Calculated properties

| Crystal | Method | Remark | Result |
|---|---|---|---|
| NdMg2(111)/GdAlO3(110) | r2SCAN+rVV10 | this method failed a lab check: work of separation | work of separation 1.46 J/m² |
| Sb2S3(100)/YNiSb(110) | r2SCAN+rVV10 | - | work of separation 1.35 J/m²; shortest distance across 2.16 Å; interface dipole 1.12 eV |
| LaCrO3(001)/rhombohedral LaAlO3(10-14) | r2SCAN+rVV10 | - | work of separation 3.87 J/m²; shortest distance across 1.89 Å; interface dipole -0.12 eV |
| Ag(001)/Pt2Si(101) stack | r2SCAN+rVV10 | - | work of separation 2.33 J/m²; work of adhesion (at most twice the metal's surface energy) 2.33 J/m²; contact angle 37 degrees; spacing 2.09 Å |